Computed values

* amorphous GeS2 network, reaction Ge-S + NH3 → Ge-NH2 + H-S of one molecule with one Ge-S bond, at one 2.14 Å bond picked for a low transition state, with the attacked Ge bonded to 3 S, and the leaving S to 2 Ge at an angle of 100° to the bond, at the transition state: r2SCAN+rVV10 (remark: a learned potential made the glass; the attacked bond doesn't fully break) net charge on the attacked Ge by Bader partitioning 1.55 e, leaving S Bader charge -0.60 e, QTAIM charge of the molecule's N atom -1.34 e, net atomic charge of the transferred H from Bader analysis 0.31 e